Calculated properties

| Compound | System | Theory | Remark | Result |
|---|---|---|---|---|
| pristine (0001) facet of h-La2O3 | ligand transfer O* + Hhfac → O-H* + hfac*, which hands hfac to a top La atom (originally bonded to 6 O), 1.20 nm² cell | rev-vdW-DF2//r²SCAN+rVV10 | not checked against measurements | ΔE from the separated reactants to the product -1.96 eV |
| dissociation of adsorbed CHCF into adsorbed CCF and H on Ir(100) | - | optB88-vdW//rev-vdW-DF2 | not checked against measurements | reaction energy at infinite separation of the adsorbed species 0.52 eV |
| reaction SiCl3* → SiCl2* + Cl* on Ni-terminated δ-Ni2Si(100) (axes b < a < c) precovered with 13.4 Si per nm² | 1.05 nm² cell | RPBE//rev-vdW-DF2 | not checked against measurements; the surface itself rearranges; the layer rearranges into a higher form than its reference, and a lower one may exist | reaction energy at infinite separation of the adsorbed species -0.47 eV |
| α-cristobalite SiO2(101) with 4.9 single silanols per nm² | reaction O-Zr(NEtMe)3* + OH → O-Zr(NEtMe)2(OH)* + NEtMe (ligand's substitution by a radical; following O-H* + Zr(NEtMe)4 → O-Zr(NEtMe)3* + HNEtMe; the grafted Zr is bonded to one O and one OH of the surface), 1.63 nm² cell | rev-vdW-DF2//r²SCAN+rVV10 | not checked against measurements | E(separated products) − E(separated reactants) -1.80 eV |
| amorphous Ta2O5 with 4.7 OH per nm² | reaction O-H* + O-Hf(C5H5)(NMe2)2* → (O)2Hf(C5H5)(NMe2)* + HNMe2 (later ligand exchange; following O-H* + HfCp(NMe2)3 → O-Hf(C5H5)(NMe2)2* + HNMe2; the grafted Hf is bonded to one O of the surface), 1.27 nm² cell | HSE06-D3(BJ)//r²SCAN+rVV10 | not checked against measurements; one patch of a glass that a learned potential made; the starting surface has a lower form | reaction energy to the separated products 0.35 eV; ΔE_rxn to the separated products at the best site found 0.04 eV; surface reaction energy before desorption of the gaseous product -0.69 eV; energy cost of releasing the product molecule from the surface into the gas phase 1.04 eV |
| reaction Al(EtCp)(CH3)* → Al(EtCp)* + CH3* on Al/Ru-terminated RuAl(110) | - | rev-vdW-DF2 | this method puts whole depositions too far uphill; an adsorbate's ring lies on the surface, and has nearly left its metal | reaction energy at infinite separation of the adsorbed species 0.24 eV |
| carbon-doped oxide (SiCOH) with one CH3 per Si (amorphous Si22C22O33H66 model) | reaction Si-CH3 + CH3OH → Si-OCH3 + CH4 of one molecule with one Si-CH3 bond, at one 1.85 Å bond picked for a low transition state, with the attacked Si bonded to 2 O and 2 C, and the leaving C to 3 H and 1 Si at angles of 111°, 111° and 112° to the bond | r²SCAN+rVV10 | this method missed its lab check on reaction energies; the glass is a bond-switching model | ΔE_rxn (vs. free molecule + empty glass, by-product removed to the gas phase, negative = favourable) -1.30 eV |
| surface reaction SiHCl3(ad) → SiHCl2(ad) + Cl(ad) on the Si termination of C54-TiSi2(111) in the presence of 5.9 preadsorbed I atoms per nm² | 1.36 nm² cell | rev-vdW-DF2 | not checked against measurements; the surface itself rearranges; an adsorbed state may be short-lived; the layer has a lower arrangement that the search missed | reaction energy at infinite separation of the adsorbed species 0.16 eV |
| Hf(NH3)Br(a) → HfBr(a) + NH3(a), HfN(100), Hf/N termination | - | r²SCAN+rVV10//rev-vdW-DF2 | this method puts whole depositions too far uphill | reaction energy at infinite separation of the adsorbed species 0.09 eV |
| bare Ge(111), with adatoms and rest atoms (2×2) | etch step ClF3(g) → ClF (near the surface, with no covalent bond to it) + 2 F (each on 1 Ge) (ClF3 breaking its Cl-F bond), 1.66 nm² cell | RPBE//r²SCAN+rVV10 | not checked against measurements | reaction energy ΔE_r (product relative to isolated reactants) -4.91 eV |
| dissociation of adsorbed SiH2(CH3)2 into adsorbed SiH(CH3)2 and H on W(110) | - | optB88-vdW//rev-vdW-DF2 | not checked against measurements | reaction energy at infinite separation of the adsorbed species -0.23 eV |
| fivefold site on the (100) surface of ScF3 | ligand transfer F* + HCOOH → HCOO* + HF, which hands HCOO to a top Sc atom (originally bonded to 5 F), 1.62 nm² cell | HSE06-D3(BJ)//r²SCAN+rVV10 | not checked against measurements; the product has a lower form | energy of reaction between the separated reactants and the separated products -0.08 eV; reaction energy of the product desorption step 1.28 eV |
| reaction Al(N(CH3)2)(acac)* → Al(N(CH3)2)* + acac* on Al-terminated NiAl(100) | acac: acetylacetonate | RPBE//rev-vdW-DF2 | this method puts whole depositions too far uphill | reaction energy at infinite separation of the adsorbed species 0.15 eV |
| (10-10) face of beta-Si3N4 carrying 4.5 NH2 and 4.5 NH groups per square nanometer | etch step (*N)3Si(NH2) + HCl(g) → (*N)2SiCl(NH2) + *NH (HCl breaking the Si-N back bond), 1.32 nm² cell | HSE06-D3(BJ)//r²SCAN+rVV10 | not checked against measurements | reaction energy ΔE_r (product relative to isolated reactants) 0.48 eV; reaction energy from separated reactants to product at the most favorable site found 0.37 eV |
| reaction ZrCp2* + H* → Zr(Cp)* + CpH* on Al-terminated D023-ZrAl3(110) | - | optB88-vdW//rev-vdW-DF2 | this method puts whole depositions too far uphill | reaction energy at infinite separation of the adsorbed species -0.28 eV |
| *SiFN(CH3)2 → *SiN(CH3)2 + *F on the Si/Ti-terminated Ti5Si3(0001) facet | - | rev-vdW-DF2 | not checked against measurements; the program warned about an electronic state | reaction energy at infinite separation of the adsorbed species -0.72 eV |
| bond-breaking step HCOOH* → HCOO* + H* on chlorine-precovered ruthenium (0001), 5.9 Cl nm⁻² | 1.02 nm² cell | RPBE//rev-vdW-DF2 | not checked against measurements | reaction energy at infinite separation of the adsorbed species -0.41 eV |
| reaction ZrF4* + SiCl3* → ZrF3* + SiCl3F* on Si-terminated ZrSi2(021) (axes c < a < b) | - | optB88-vdW//rev-vdW-DF2 | this method puts whole depositions too far uphill | reaction energy at infinite separation of the adsorbed species 0.84 eV |
| Rh(CH2CHCH2)(CO)* ⟶ Rh(CO)* + CH2CHCH2* on Al/Rh-terminated RhAl(110) with an AlCl areal density of 4.9 per nm² | 1.01 nm² cell | optB88-vdW//rev-vdW-DF2 | this method puts whole depositions too far uphill; an adsorbed state may be short-lived | reaction energy at infinite separation of the adsorbed species -0.34 eV |
| *Si2H6 + *I → *SiH3SiH2 + *HI over Si-terminated HfSi(210) (cell axes b < c < a) | - | RPBE//rev-vdW-DF2 | not checked against measurements; an adsorbate has partly split | reaction energy at infinite separation of the adsorbed species 1.10 eV |
| dissociation of adsorbed HF into adsorbed F and H on Pt(111) | - | r²SCAN+rVV10//rev-vdW-DF2 | not checked against measurements | reaction energy at infinite separation of the adsorbed species 0.30 eV |
| amorphous Si40C44H60 (SiC:H, [H] = 42 at.%) | reaction Si-H + HBr → Si-Br + H2 of one molecule with one Si-H bond, at one 1.48 Å bond picked as typical, with the attacked Si bonded to 1 H, 1 C and 2 Si, and the leaving H to 1 Si | r²SCAN on r²SCAN+rVV10 geometries | the same calculation in r2SCAN+rVV10 missed its lab check on reaction energies; the glass is a bond-switching model; includes a lasting rearrangement of the glass | ΔE_rxn (vs. free molecule + empty glass, by-product removed to the gas phase, negative = favourable) 0.29 eV |
| SiBr2I2* dissociation to SiBr2I* + I* over Si-terminated TiSi(210) (lattice constants b < c < a) | - | optB88-vdW//rev-vdW-DF2 | not checked against measurements; an adsorbate has partly split | reaction energy at infinite separation of the adsorbed species -0.85 eV |
| reaction Rh(EtCp)(cod)* + O* → Rh(cyclo[CH2CH2CHCHCH2CHCHCH])(EtCp)* + OH* on Rh(100) | cod: 1,5-cyclooctadiene | r²SCAN+rVV10//rev-vdW-DF2 | this method puts whole depositions too far uphill; an adsorbed state has a lower form, perhaps behind a barrier; a bond is so stretched that an adsorbate may be little more than its pieces | reaction energy at infinite separation of the adsorbed species -2.32 eV |
| Si3H8* → SiH3SiHSiH3* + H* on CsCl-type RuSi(110), Ru/Si termination, 3.1 PF3 per nm² precoverage | 0.97 nm² cell | optB88-vdW//rev-vdW-DF2 | not checked against measurements; an adsorbate has partly split; it may split as it lands; an adsorbed state may be short-lived | reaction energy at infinite separation of the adsorbed species -0.10 eV |
| H loss from Si2H6* to give SiH3SiH2* and H* on the Si-terminated (112) facet of tetragonal-phase MoSi2 already carrying 16.9 F adatoms per nm² | 1.24 nm² cell | optB88-vdW//rev-vdW-DF2 | not checked against measurements; the surface itself rearranges; the layer rearranges into a higher form than its reference, and a lower one may exist; the layer has a lower arrangement that the search missed; may include a further rebuilding of the surface | reaction energy at infinite separation of the adsorbed species 0.55 eV |
| amorphous Zr2Al2O7 | reaction Zr-O + HCl → Zr-Cl + H-O of one molecule with one Zr-O bond, at one 2.17 Å bond picked for a low transition state and for a low product, with the attacked Zr bonded to 7 O, and the leaving O to 1 Al and 2 Zr at angles of 99° and 138° to the bond | r²SCAN+rVV10 | this method missed its lab check on reaction energies; a learned potential made the glass; other bonds change too; the search is unsure in glasses with a metal; the molecule falls apart with no barrier; the attacked bond doesn't fully break | E(product) − E(empty glass) − E(free molecule) -0.32 eV |
| hydroxylated tetragonal SrTiO3(001) with SrO termination, carrying 3.3 OH in Sr–Sr bridge sites and 3.3 lattice OH per square nanometre | etch step HCl(g) → Cl (on 2 Sr) + H (on 1 OH), with the surface's Sr-O parted (HCl splitting its H-Cl bond, starting over Sr and O), 1.21 nm² cell | ωB97M-V//r²SCAN+rVV10 | not checked against measurements; the surface is metastable, as it has a lower form | ΔE from the separated reactants to the product -1.75 eV; ΔE_rxn for the same dissociation from isolated reactants to the lowest-energy product located (not necessarily the bonding shown in the equation) -2.15 eV |
| borophosphosilicate glass with a 3:2:14 molar ratio of boron to phosphorus to silicon (model composition Si28B6P4O75) | reaction P=O + H2 → P(H)-OH of one molecule with one P=O bond, at one 1.45 Å bond picked as typical, with the attacked P bonded to O at 1.45, O at 1.57, O at 1.57 and O at 1.58 Å, and the double bond's O to 1 P | r²SCAN+rVV10 | this method missed its lab check on reaction energies; the glass is a bond-switching model | E(product) − E(empty glass) − E(free molecule) 0.68 eV |
| 4H-polytype SiC(11-20) otherwise covered by H | reaction N2(g) → N2* (addition to dangling bonds; one N atom bonds to each site) at two top atoms that face each other across a trough (bare Si and bare C), 1.07 nm² cell | rev-vdW-DF2//r²SCAN+rVV10 | not checked against measurements | ΔE_rxn from the separated reactants to the product -0.57 eV |
| amorphous Si2N2O with 1.7 NH2, 3.4 OH and 3.4 NH per nm² | reaction NH2* + H2O → OH* + NH3 (surface group's replacement), 1.18 nm² cell | rev-vdW-DF2//r²SCAN+rVV10 | not checked against measurements; its edge-sharing tetrahedra may be unusually reactive; one patch of a glass that a learned potential made | net energy change from isolated reactants to isolated products -0.23 eV; reaction energy from isolated reactants to adsorbed products (before desorption) -0.47 eV; energy cost of releasing the product molecule from the surface into the gas phase 0.24 eV |
| reaction Al(iPr-amd)Cl* → AlCl* + iPr-amd* on Al-terminated Ni2Al3(10-11) | iPr-amd: N,N'-diisopropylacetamidinate | rev-vdW-DF2 | this method puts whole depositions too far uphill | reaction energy at infinite separation of the adsorbed species -0.08 eV |